compound, symmetry, theory, result
hexagonal BaCuP, P6₃/mmc, GGA-PBEsol, minimum eigenvalue of the electron-phonon resistivity tensor ρ_e-ph at 300 K 39.04 μΩ-cm; ratio of the resistivity along the least conductive direction to that along the most conductive 2.40; electron-phonon resistivity at 77 K in the Ziman approximation 7.66 μΩ-cm; temperature coefficient of the phonon-limited resistivity at 300 K 0.36 % per K; Drude transport lifetime τ_tr at T = 300 K 23.7 fs; PBEsol plasma energy 2.06 eV
orthorhombic Ra₂Pd₂Cd, Immm, r2SCAN meta-GGA, minimum eigenvalue of the electron-phonon resistivity tensor ρ_e-ph at 300 K 47.13 μΩ-cm
LiPt2Be, P4/mmm, r2SCAN meta-GGA, "minimum eigenvalue of the electron-phonon resistivity tensor ρ_e-ph at 300 K 3.36 μΩ-cm; ratio of the resistivity along the least conductive direction to that along the most conductive 1.00; phonon-limited resistivity at 77 K from the Ziman formula (r2SCAN) 0.49 μΩ-cm; temperature coefficient of resistivity (TCR) due to electron-phonon scattering at 300 K, calculated with r2SCAN 0.394 % per K; electron transport lifetime τ_tr at 300 K (Drude model, r2SCAN) 25.2 fs; Drude plasma frequency calculated with r2SCAN 7.59 eV"
orthorhombic LiBaSnGe, Cmcm, GGA-PBEsol, minimum eigenvalue of the electron-phonon resistivity tensor ρ_e-ph at 300 K 28.61 μΩ-cm; ratio of the resistivity along the least conductive direction to that along the most conductive 9.69; electron-phonon resistivity at 77 K in the Ziman approximation 8.66 μΩ-cm; temperature coefficient of the phonon-limited resistivity at 300 K 0.35 % per K; Drude transport lifetime τ_tr at T = 300 K 6.1 fs; PBEsol plasma energy 4.37 eV
cubic KPt₂, Fd3̄m, GGA-PBEsol, minimum eigenvalue of the electron-phonon resistivity tensor ρ_e-ph at 300 K 12.87 μΩ-cm; ratio of the resistivity along the least conductive direction to that along the most conductive 1.00; electron-phonon resistivity at 77 K in the Ziman approximation 2.57 μΩ-cm; temperature coefficient of the phonon-limited resistivity at 300 K 0.35 % per K; Drude transport lifetime τ_tr at T = 300 K 15.5 fs; PBEsol plasma energy 4.95 eV
tetragonal thorium diantimonide, P4/nmm, GGA-PBEsol, "minimum eigenvalue of the electron-phonon resistivity tensor ρ_e-ph at 300 K 15.13 μΩ-cm; ratio of the resistivity along the least conductive direction to that along the most conductive 2.27; square-wire resistivity ρ (w = 8 nm, T = 300 K) 37.2 μΩ-cm"
tetragonal ZrCuSi₂, P4/nmm, r2SCAN meta-GGA, "minimum eigenvalue of the electron-phonon resistivity tensor ρ_e-ph at 300 K 19.23 μΩ-cm; ratio of the resistivity along the least conductive direction to that along the most conductive 1.87; phonon-limited resistivity at 77 K from the Ziman formula (r2SCAN) 2.14 μΩ-cm; temperature coefficient of resistivity (TCR) due to electron-phonon scattering at 300 K, calculated with r2SCAN 0.40 % per K; electron transport lifetime τ_tr at 300 K (Drude model, r2SCAN) 11.7 fs; Drude plasma frequency calculated with r2SCAN 4.29 eV"
tetragonal Hf₃Te₂, I4/mmm, r2SCAN meta-GGA, minimum eigenvalue of the electron-phonon resistivity tensor ρ_e-ph at 300 K 42.70 μΩ-cm
CaCo2Si2, I4/mmm, GGA-PBEsol, minimum eigenvalue of the electron-phonon resistivity tensor ρ_e-ph at 300 K 8.68 μΩ-cm; ratio of the resistivity along the least conductive direction to that along the most conductive 1.63; electron-phonon resistivity at 77 K in the Ziman approximation 1.11 μΩ-cm; temperature coefficient of the phonon-limited resistivity at 300 K 0.404 % per K; Drude transport lifetime τ_tr at T = 300 K 25.0 fs; PBEsol plasma energy 4.09 eV
rhombohedral K₂Ti₅C₃O₄, R3̄m, r2SCAN meta-GGA, "minimum eigenvalue of the electron-phonon resistivity tensor ρ_e-ph at 300 K 17.95 μΩ-cm; ratio of the resistivity along the least conductive direction to that along the most conductive 339.47; phonon-limited resistivity at 77 K from the Ziman formula (r2SCAN) 1.40 μΩ-cm; temperature coefficient of resistivity (TCR) due to electron-phonon scattering at 300 K, calculated with r2SCAN 0.477 % per K; electron transport lifetime τ_tr at 300 K (Drude model, r2SCAN) 13.7 fs; Drude plasma frequency calculated with r2SCAN 3.64 eV"
NiAs-type IrSb, -, r2SCAN meta-GGA, minimum eigenvalue of the electron-phonon resistivity tensor ρ_e-ph at 300 K 20.47 μΩ-cm
tetragonal ThSbTe, P4/nmm, GGA-PBEsol, minimum eigenvalue of the electron-phonon resistivity tensor ρ_e-ph at 300 K 14.69 μΩ-cm; ratio of the resistivity along the least conductive direction to that along the most conductive 13.57; electron-phonon resistivity at 77 K in the Ziman approximation 4.22 μΩ-cm; temperature coefficient of the phonon-limited resistivity at 300 K 0.35 % per K; Drude transport lifetime τ_tr at T = 300 K 12.8 fs; PBEsol plasma energy 4.24 eV
orthorhombic RaPd₂Ge, Pmmn, GGA-PBEsol, minimum eigenvalue of the electron-phonon resistivity tensor ρ_e-ph at 300 K 15.58 μΩ-cm; ratio of the resistivity along the least conductive direction to that along the most conductive 10.28; electron-phonon resistivity at 77 K in the Ziman approximation 4.94 μΩ-cm; temperature coefficient of the phonon-limited resistivity at 300 K 0.35 % per K; Drude transport lifetime τ_tr at T = 300 K 14.9 fs; PBEsol plasma energy 3.69 eV
CaGa2Al2, I4/mmm, GGA-PBEsol, minimum eigenvalue of the electron-phonon resistivity tensor ρ_e-ph at 300 K 17.55 μΩ-cm; ratio of the resistivity along the least conductive direction to that along the most conductive 2.64; electron-phonon resistivity at 77 K in the Ziman approximation 3.61 μΩ-cm; temperature coefficient of the phonon-limited resistivity at 300 K 0.36 % per K; Drude transport lifetime τ_tr at T = 300 K 9.7 fs; PBEsol plasma energy 4.77 eV
tetragonal Ti₂TcB₂, P4/mbm, GGA-PBEsol, minimum eigenvalue of the electron-phonon resistivity tensor ρ_e-ph at 300 K 4.99 μΩ-cm; ratio of the resistivity along the least conductive direction to that along the most conductive 3.68; electron-phonon resistivity at 77 K in the Ziman approximation 0.45 μΩ-cm; temperature coefficient of the phonon-limited resistivity at 300 K 0.464 % per K; Drude transport lifetime τ_tr at T = 300 K 32.0 fs; PBEsol plasma energy 3.97 eV
Pd2PtTl3, Cmmm, r2SCAN meta-GGA, "minimum eigenvalue of the electron-phonon resistivity tensor ρ_e-ph at 300 K 7.78 μΩ-cm; ratio of the resistivity along the least conductive direction to that along the most conductive 6.70; phonon-limited resistivity at 77 K from the Ziman formula (r2SCAN) 3.87 μΩ-cm; temperature coefficient of resistivity (TCR) due to electron-phonon scattering at 300 K, calculated with r2SCAN 0.34 % per K; electron transport lifetime τ_tr at 300 K (Drude model, r2SCAN) 9.9 fs; Drude plasma frequency calculated with r2SCAN 5.32 eV"
cubic zirconium carbide, -, GGA-PBEsol, minimum eigenvalue of the electron-phonon resistivity tensor ρ_e-ph at 300 K 16.07 μΩ-cm; ratio of the resistivity along the least conductive direction to that along the most conductive 1.00; electron-phonon resistivity at 77 K in the Ziman approximation 0.79 μΩ-cm; temperature coefficient of the phonon-limited resistivity at 300 K 0.52 % per K; Drude transport lifetime τ_tr at T = 300 K 29.6 fs; PBEsol plasma energy 3.21 eV
hexagonal Sc₂TlC, P6₃/mmc, GGA-PBEsol, minimum eigenvalue of the electron-phonon resistivity tensor ρ_e-ph at 300 K 16.77 μΩ-cm; ratio of the resistivity along the least conductive direction to that along the most conductive 32.84; electron-phonon resistivity at 77 K in the Ziman approximation 5.02 μΩ-cm; temperature coefficient of the phonon-limited resistivity at 300 K 0.35 % per K; Drude transport lifetime τ_tr at T = 300 K 15.5 fs; PBEsol plasma energy 3.57 eV
rhombohedral KHf₃N₄, R3̄m, GGA-PBEsol, minimum eigenvalue of the electron-phonon resistivity tensor ρ_e-ph at 300 K 85.67 μΩ-cm; ratio of the resistivity along the least conductive direction to that along the most conductive 30.97; electron-phonon resistivity at 77 K in the Ziman approximation 20.09 μΩ-cm; temperature coefficient of the phonon-limited resistivity at 300 K 0.39 % per K; Drude transport lifetime τ_tr at T = 300 K 3.8 fs; PBEsol plasma energy 3.19 eV
Sc2TeSe, P-6m2, GGA-PBEsol, minimum eigenvalue of the electron-phonon resistivity tensor ρ_e-ph at 300 K 38.81 μΩ-cm; ratio of the resistivity along the least conductive direction to that along the most conductive 1.29; electron-phonon resistivity at 77 K in the Ziman approximation 7.13 μΩ-cm; temperature coefficient of the phonon-limited resistivity at 300 K 0.36 % per K; Drude transport lifetime τ_tr at T = 300 K 11.8 fs; PBEsol plasma energy 3.01 eV
rhombohedral V₂Mo₂Os, R3̄m, GGA-PBEsol, "minimum eigenvalue of the electron-phonon resistivity tensor ρ_e-ph at 300 K 8.64 μΩ-cm; ratio of the resistivity along the least conductive direction to that along the most conductive 1.31; square-wire resistivity ρ (w = 8 nm, T = 300 K) 14.5 μΩ-cm"
tetragonal BaCu₂GeAs, I4mm, GGA-PBEsol, minimum eigenvalue of the electron-phonon resistivity tensor ρ_e-ph at 300 K 32.43 μΩ-cm; ratio of the resistivity along the least conductive direction to that along the most conductive 1.14; electron-phonon resistivity at 77 K in the Ziman approximation 6.92 μΩ-cm; temperature coefficient of the phonon-limited resistivity at 300 K 0.35 % per K; Drude transport lifetime τ_tr at T = 300 K 8.1 fs; PBEsol plasma energy 4.23 eV
SrNiBN, P4/nmm, GGA-PBEsol, minimum eigenvalue of the electron-phonon resistivity tensor ρ_e-ph at 300 K 90.01 μΩ-cm; ratio of the resistivity along the least conductive direction to that along the most conductive 2.13; electron-phonon resistivity at 77 K in the Ziman approximation 12.04 μΩ-cm; temperature coefficient of the phonon-limited resistivity at 300 K 0.434 % per K; Drude transport lifetime τ_tr at T = 300 K 18.8 fs; PBEsol plasma energy 1.54 eV
ε-titanium hydride, -, GGA-PBEsol, minimum eigenvalue of the electron-phonon resistivity tensor ρ_e-ph at 300 K 21.11 μΩ-cm; ratio of the resistivity along the least conductive direction to that along the most conductive 1.10; electron-phonon resistivity at 77 K in the Ziman approximation 3.14 μΩ-cm; temperature coefficient of the phonon-limited resistivity at 300 K 0.39 % per K; Drude transport lifetime τ_tr at T = 300 K 21.0 fs; PBEsol plasma energy 3.21 eV
hexagonal La₂IrI, P6₃/mmc, GGA-PBEsol, minimum eigenvalue of the electron-phonon resistivity tensor ρ_e-ph at 300 K 34.85 μΩ-cm; ratio of the resistivity along the least conductive direction to that along the most conductive 3.97; electron-phonon resistivity at 77 K in the Ziman approximation 10.03 μΩ-cm; temperature coefficient of the phonon-limited resistivity at 300 K 0.34 % per K; Drude transport lifetime τ_tr at T = 300 K 21.8 fs; PBEsol plasma energy 2.20 eV
tetragonal Ta₃Se₂, I4/mmm, GGA-PBEsol, minimum eigenvalue of the electron-phonon resistivity tensor ρ_e-ph at 300 K 19.19 μΩ-cm; ratio of the resistivity along the least conductive direction to that along the most conductive 10.27; electron-phonon resistivity at 77 K in the Ziman approximation 4.81 μΩ-cm; temperature coefficient of the phonon-limited resistivity at 300 K 0.35 % per K; Drude transport lifetime τ_tr at T = 300 K 9.4 fs; PBEsol plasma energy 4.36 eV
hexagonal CaPt₂Zn₃, P6/mmm, GGA-PBEsol, "minimum eigenvalue of the electron-phonon resistivity tensor ρ_e-ph at 300 K 5.12 μΩ-cm; ratio of the resistivity along the least conductive direction to that along the most conductive 3.09; square-wire resistivity ρ (w = 8 nm, T = 300 K) 12.1 μΩ-cm"
hexagonal ordered W₀.₂₅Mo₀.₇₅C, P6̄m2, GGA-PBEsol, minimum eigenvalue of the electron-phonon resistivity tensor ρ_e-ph at 300 K 8.10 μΩ-cm; ratio of the resistivity along the least conductive direction to that along the most conductive 1.16
tetragonal ZrBeSi, I4₁md, GGA-PBEsol, minimum eigenvalue of the electron-phonon resistivity tensor ρ_e-ph at 300 K 12.88 μΩ-cm; ratio of the resistivity along the least conductive direction to that along the most conductive 1.00; electron-phonon resistivity at 77 K in the Ziman approximation 1.09 μΩ-cm; temperature coefficient of the phonon-limited resistivity at 300 K 0.43 % per K; Drude transport lifetime τ_tr at T = 300 K 90.8 fs; PBEsol plasma energy 2.04 eV
γ-TiCu, P4/nmm, GGA-PBEsol, minimum eigenvalue of the electron-phonon resistivity tensor ρ_e-ph at 300 K 15.03 μΩ-cm; ratio of the resistivity along the least conductive direction to that along the most conductive 1.31; electron-phonon resistivity at 77 K in the Ziman approximation 2.05 μΩ-cm; temperature coefficient of the phonon-limited resistivity at 300 K 0.38 % per K; Drude transport lifetime τ_tr at T = 300 K 15.2 fs; PBEsol plasma energy 4.44 eV
tetragonal KGa₂Al₂, I4/mmm, GGA-PBEsol, minimum eigenvalue of the electron-phonon resistivity tensor ρ_e-ph at 300 K 10.07 μΩ-cm; ratio of the resistivity along the least conductive direction to that along the most conductive 4.37; electron-phonon resistivity at 77 K in the Ziman approximation 1.96 μΩ-cm; temperature coefficient of the phonon-limited resistivity at 300 K 0.37 % per K; Drude transport lifetime τ_tr at T = 300 K 15.2 fs; PBEsol plasma energy 4.88 eV
ThCo2B2, I4/mmm, r2SCAN meta-GGA, "minimum eigenvalue of the electron-phonon resistivity tensor ρ_e-ph at 300 K 7.27 μΩ-cm; ratio of the resistivity along the least conductive direction to that along the most conductive 3.01; phonon-limited resistivity at 77 K from the Ziman formula (r2SCAN) 1.89 μΩ-cm; temperature coefficient of resistivity (TCR) due to electron-phonon scattering at 300 K, calculated with r2SCAN 0.399 % per K; electron transport lifetime τ_tr at 300 K (Drude model, r2SCAN) 20.0 fs; Drude plasma frequency calculated with r2SCAN 4.32 eV"